DFT results

At the CCSD(T)//ωB97X-D3(BJ) level, gaseous BaMe2 (name: dimethylbarium) (remark: not checked against measurements) shows a vertical ionization energy of 6.94 eV, an adiabatic ionization energy of 6.27 eV, a vertical electron affinity of 0.54 eV, an adiabatic electron affinity of 0.61 eV and an anion vertical detachment energy of 0.61 eV.
At the RPBE//rev-vdW-DF2 level, the splitting of surface-bound ZnCl into adsorbed zinc and chlorine atoms on Ir(111) (remark: this method puts whole depositions too far uphill) shows a reaction energy (each species adsorbed separately) of 0.70 eV.
According to HSE06 on r2SCAN geometries, an O atom (bonded to 2 In and 2 Zn; 3.92 Å from the defect) at an O vacancy (charge 0; the missing O was bonded to 2 In and 2 Zn; nearest metals In at 1.7 Å, Zn at 2.2 Å, In at 2.4 Å, Zn at 2.6 Å and Zn at 3.3 Å) in amorphous In-Zn oxide (In:Zn = 2:1) (remark: such values missed their lab check; a learned potential made the glass) has a quadrupole coupling C_Q of ¹⁷O of 2.13 MHz.
According to harmonic transition-state theory on r2SCAN+rVV10//rev-vdW-DF2, adsorbed Ru(CH3)Cl3 + adsorbed H → adsorbed RuCl3 + adsorbed CH4 on Al-terminated RuAl(100) (remark: the same calculation in rev-vdW-DF2 missed its lab check on barriers; a bond is so stretched that an adsorbate may be little more than its pieces) has a log10 of the backward rate constant in s⁻¹ (300 °C, per site at unit coverages) of 6.4.
At the r2SCAN with semicore states level, an O atom (bonded to 2 In and 1 Ga at 1.80 to 2.17 Å) in melt-quenched amorphous InGaZnO4 (quench rate 270 K/ps) (defect-free, quenched sample 2) (remark: such values missed their lab check; a learned potential made the glass) shows a quadrupole coupling C_Q of ¹⁷O of 4.66 MHz.
According to PBEsol on HSE06 geometries, a substitutional Fe impurity at the Ti site in anatase (titanium dioxide) (charge -2, spin 2, about D2d symmetry, nucleus: Fe with 6 O at 2.04 to 2.11 Å, part of the defect and with the most spin) has a net spin on the atom (in its Voronoi cell) of 3.772 electrons.
According to rev-vdW-DF2, γ-CuBr (F-43m) (remark: not checked against measurements) has a harmonic enthalpy of formation at 298 K (from solid Cu and Br2 gas at 1 bar) of -0.382 eV/atom.
At the r2SCAN+rVV10 level, BF3 adsorbed on Si(100)-(2×1), with one OH and one H on each dimer, and every OH on the same side of the row (coverage 0.85 per nm², intact) (remark: not checked against measurements) shows an adsorption energy (negative if bound) of -0.95 eV.